| Compound | Space group | Theory | Remark | Electron effective mass m* [mₑ] |
|---|---|---|---|---|
| CdHg2Se2Te | Imm2 | MGGAC | - | 0.07 |
| ScAsO4 | P21/c | r²SCAN | - | 0.53 |
| CsMg4PAs2 | P4/mmm | r2SCAN+D3(BJ) | - | 0.36 |
| Ba2PbSnSe3S | Pm | PBEsol | - | 0.24 |
| NaBaP | P4/nmm | PBEsol | - | 0.27 |
| Li2Bi2O2SSe | P4mm | vdW-DF2 | - | 0.32 |
| Mg2V2I3Br5 | Cm | rVV10 | not the ground state; doubtful | 2.32 |
| SrGaAlS4 | P4/nbm | PBEsol | - | 0.37 |